The Vac_As-Be_Ga complex in CuAu-I ordered InGaAs2 (q = +2, mostly random alloy modeled by alternating In/Ga (001) layers) was studied in r²SCAN, where its mean Bader charge on 2 As atoms at 2.8 Å from the defect centre equals -1.05 e, its As Bader charge (one atom, 2.9 Å from the defect center) equals -1.05 e, its mean Bader charge on 2 In atoms at 3.9 Å from the defect centre equals 0.66 e, its Ga Bader charge (one atom, 4.0 Å from the defect center) equals 0.62 e, its mean Bader charge on 2 Ga atoms at 4.2 Å from the defect centre equals 0.69 e and its mean Bader charge on 4 As atoms at 4.4 Å from the defect centre equals -0.68 e.